Computed values

According to PBEsol ΔSCF on r2SCAN+rVV10 geometries, a surface Ir atom (bonded to 9 Ir, and to C and Si of the adsorbate; 0.4 Å above the adsorbate-free surface's top heavy atom; one of 2 alike) beside reacted SiMe3(NHSiMe3) (split into C4H13NSi2 (on Ir) and 2 × CH3 (on Ir)) on clean (111) surface of iridium (coverage 0.98 per nm²) (remark: its lab check passed, but had no case like this; other products may be lower) has an Ir 4f7/2 binding energy (referenced to the Fermi level, calibrated to one measured line) of 60.64 eV and an Ir 4f7/2 core-level shift with respect to the substrate line of -0.16 eV.

At the HSE06 ΔSCF on r2SCAN geometries level, an O atom (neighbours Ga at 1.81 Å (which has 4 O), Ga at 1.85 Å (4 O), Zn at 1.93 Å (4 O)) in amorphous gallium zinc oxide with an atomic Ga:Zn ratio of 2:1 (defect-free, quenched sample 1) (remark: not checked against measurements; a learned potential made the glass) shows an O 1s core-level binding energy shift relative to the O average in the defect-free film of 0.25 eV.

At the LAK on r2SCAN geometries level, an O vacancy (charge +1; the missing O was bonded to 4 Zn; nearest metals Zn at 1.8 Å, Zn at 1.9 Å, Zn at 2.0 Å, Zn at 3.0 Å and Zn at 3.3 Å) in amorphous In-Ga-Zn-O (In:Ga:Zn = 1:1:4) (remark: not checked against measurements; a learned potential made the glass; it may ionize in a larger cell; this form is never the stable one in HSE06) shows an In, Ga and H hyperfine-induced ESR width (SD of the full spectrum about its centre) of 24.4 mT, a standard deviation σ of the entire In, Ga and H hyperfine pattern in ESR after removing the nucleus with the largest contribution of 19.5 mT and a spin participation number divided by the number of atoms in the cell (N ≈ 160) of 0.074.

At the B2GP-PLYP-D3(BJ)//ωB97X-D3(BJ) level, the gas-phase reaction e + ReO2Cl3 → ReOCl3 + O⁺ + 2e (remark: not checked against measurements) shows a thermochemical threshold Eth(0 K) of 18.56 eV.

According to r2SCAN+rVV10, polar o-ZrO2 with 6.25% of the cations replaced by Ce (clamped to the polar phase's (001) plane at +1% biaxial strain, in its own lowest orientation, one quasi-random Zr30Ce2O64 cell) has an effective coordination number around Ce of 6.7, a d_mean(Ce), bond length of 2.271 Å, an effective coordination number around Zr of 6.7, a d_mean(Zr), bond length of 2.152 Å, an effective coordination number around O of 3.4 and a d_mean(O), bond length of 2.157 Å.

At the HSE06 ΔSCF on r2SCAN+rVV10 geometries level, a surface Si atom (bonded to H and 3 Si; 1.0 Å below the adsorbate-free surface's top heavy atom) beside reacted H2O2 (split into 2 × OH (on Si)) on Si(111), with one H on each top Si atom (coverage 0.87 per nm²) (remark: other products may be lower) shows a Si 2p3/2 BE (vs. E_vac of the adsorbate-free surface, one-point calibration to experiment) of 104.12 eV and a Si 2p3/2 core-level shift with respect to the substrate line of 0.06 eV.

At the PBE0-D3(BJ) level, the gas-phase reaction TiF(OMe)3 → TiF(OMe)2 + OMe (remark: not checked against measurements) shows a bond dissociation enthalpy (BDE) at 298 K of 376.7 kJ mol⁻¹ and a ΔS of reaction at T = 298 K and p = 1 bar of 187 J/(mol K).

According to PW6B95-D3(BJ)//ωB97X-D3(BJ), the gas-phase reaction RuCp2 + SiH(OSiH3)3 → RuHCp + Si(OSiH3)3(cyclo[CHCHCHCHCH]) (second reactant: a molecular model of a hydride; surface modeled: silica) (remark: not checked against measurements) has an enthalpy of the singlet transition state for step 2 of 2 relative to the separated reactants at 298 K of 199.1 kJ mol⁻¹.

According to DLPNO-CCSD(T)/CBS//B3LYP-D4 plus ωB97M-V/SMD solvation with no outer waters and a literature proton hydration energy, [Au(NH3)(H2O)]⁺(aq) = [Au(NH3)(OH)](aq) + H⁺(aq) (remark: the same calculation in ωB97M-V/SMD missed its lab check; the method's mean absolute error on like measurements is 4.4 log units) has an acid dissociation constant (pKa) at 25 °C of 4.0.

At the transition-state theory on optB88-vdW//r2SCAN+rVV10 level, the reaction O-H* + Ru(EtCp)2 → O-Ru(EtCp)* + EtCpH (Ru(EtCp)2 = bis(ethylcyclopentadienyl)ruthenium) at a full inhibitor layer of (dimethylamino)trimethylsilane (bound by SiMe3(NMe2) + H* → SiC3H9* + C2H7N; 3.9 per nm²) on a-Ta2O5 with an OH site density of 4.7 sites/nm² (1.27 nm² cell, gas at 10 Pa) (remark: not checked against measurements; crowded by its periodic images; from a constrained structure, not a true saddle; one patch of a glass that a learned potential made; the final products' energy is unknown; the slab has a lower form; with estimated vibrations) shows a lg(r_net / s⁻¹) per site, competing pathways excluded, T = 150 °C of -71.5, a lg(r_net / s⁻¹) per site, competing pathways excluded, T = 250 °C of -58.3 and a lg(r_net / s⁻¹) per site, competing pathways excluded, T = 350 °C of -49.3.

According to DFT-r2SCAN, Si dangling bond (two Si and one O back bonds) near the interface of HfO2 on Si(001) with a SiO2 interlayer (0.6 Å into the Si from interface 1, the upper (001) face of Si against SiO2, total charge 0, reaction: Si-H + HCl → Si-Cl + H2) (remark: one path at one site in one model; not checked against measurements) has an energy of the reaction's starting structure, taking the isolated uncharged passivated site plus HCl in vacuum as zero of -0.71 eV, a transition state (TS) energy with the non-interacting neutral passivated defect and HCl gas molecule as the reference of 1.89 eV and a ΔE(∞), reactants and products each at infinite separation of -0.50 eV.

At the r2SCAN ΔSCF on r2SCAN+rVV10 geometries level, a C atom (bonded to 2 H, N and C) of intact adsorbed HNEtMe on clean (110)-oriented NiAl surface (coverage 1.08 per nm²) (remark: not checked against measurements) shows an initial-state part of the C 1s shift (relative to C bonded to 2 H, N and C in gaseous HNEtMe, after adding the adsorbate-free surface's work function) of 1.74 eV.